Calculations on Ruddlesden-Popper Ba2SnO4 (space group I4/mmm) with derived from AMSET without the carriers' screening of phonons (r²SCAN's bands fitted to HSE06's, with spin-orbit coupling), and from the phonons' Boltzmann equation (r²SCAN) yield a dimensionless figure of merit at 900 K, optimised over electron concentration, with the phonon thermal conductivity scaled from 300 K of 0.081. With derived from AMSET without the carriers' screening of phonons (r²SCAN's bands fitted to HSE06's, with spin-orbit coupling), and from the phonons' Boltzmann equation (r²SCAN), we obtain for pyrochlore Y2Ge2O7 (space group Fd-3m, #227) a dimensionless figure of merit at 900 K, optimised over electron concentration, with the phonon thermal conductivity scaled from 300 K of 0.076. With derived from AMSET without the carriers' screening of phonons (r²SCAN's bands fitted to HSE06's, with spin-orbit coupling), and from the phonons' Boltzmann equation (r²SCAN+rVV10), we obtain for Al2SbSe4 (space group P4/nnc) a dimensionless figure of merit at 900 K, optimised over electron concentration, with the phonon thermal conductivity scaled from 300 K of 0.123. With derived from AMSET without the carriers' screening of phonons (r²SCAN's bands fitted to HSE06's, with spin-orbit coupling), and from the phonons' Boltzmann equation (r²SCAN), we obtain for Lu2WO6 (space group P2/c) a dimensionless figure of merit at 900 K, optimised over electron concentration, with the phonon thermal conductivity scaled from 300 K of 0.031. Calculations on HgZnSeS (space group R3m, #160) with derived from AMSET without the carriers' screening of phonons (r²SCAN's bands fitted to HSE06's, with spin-orbit coupling), and from the phonons' Boltzmann equation (r²SCAN) yield a dimensionless figure of merit at 900 K, optimised over electron concentration, with the phonon thermal conductivity scaled from 300 K of 0.537. Calculations on ZnBeTe2 (space group I-42d, #122) (temperature: 300) with derived from AMSET without the carriers' screening of phonons (r²SCAN's bands fitted to HSE06's, with spin-orbit coupling), and from the phonons' Boltzmann equation (r²SCAN+rVV10) yield a dimensionless figure of merit at 900 K, optimised over electron concentration, with the phonon thermal conductivity scaled from 300 K of 0.535. Calculations on NaInS2 (space group R-3m) with derived from AMSET without the carriers' screening of phonons (r²SCAN's bands fitted to HSE06's, with spin-orbit coupling), and from the phonons' Boltzmann equation (r²SCAN+rVV10) yield a dimensionless figure of merit at 900 K, optimised over electron concentration, with the phonon thermal conductivity scaled from 300 K of 0.562. Calculations on BaMgO2 (space group P3121) with derived from AMSET without the carriers' screening of phonons (r²SCAN's bands fitted to HSE06's, with spin-orbit coupling), and from the phonons' Boltzmann equation (r²SCAN) yield a dimensionless figure of merit at 900 K, optimised over electron concentration, with the phonon thermal conductivity scaled from 300 K of 0.0991.